Crystal, Space group, Case, Method, Net magnetic moment [μB per atom]
Mo3Fe3AlGe, "Pm, no. 6", +0.8% biaxial strain in the (010) plane, DFT-PBE, 0.78
WVSeTe3, "P3m1, no. 156", -1.2% biaxial strain in the (0001) plane, optB88-vdW, 0.15